Within r²SCAN, Sc3MnIn3Ge2 [P-62m] is found to have a magnetic moment of 0.00 μB/atom.
Within r2SCAN+rVV10, Li2TlSbCl6 [R-3] is found to have a field gradient Vzz (Li) of 0.00 ×10²¹ V/m², a field gradient Vzz (Tl) of -9.46 ×10²¹ V/m², a field gradient's asymmetry (Tl) of 0.00, a field gradient Vzz (Sb) of 1.56 ×10²¹ V/m², a field gradient's asymmetry (Sb) of 0.00 and a quadrupole coupling size (Sb) of 20.4 MHz.